At the r2SCAN+rVV10 level, the etch step (*O)3SiF + HF(g) + NH3(g) → (*O)2SiF2 + *OH + NH3(g) (HF breaking the Si-O back bond, with NH3 as the proton's relay) on amorphous SiO<sub>2</sub> with 4.1 × 10¹⁴ F atoms/cm² (fourfold-coordinated Si, initially 1.56 Å from F and 1.61/1.62/1.64 Å from its O neighbors, 1.64 Å bond dissociates, 1.45 nm² simulation cell) (remark: one patch of a glass that a learned potential made; one site of one small amorphous model; the surface is metastable, as it has a lower form) shows a change in outward dipole moment per cell after the reaction step and removal of any gaseous product, relative to the surface before the step of 0.00 e Å.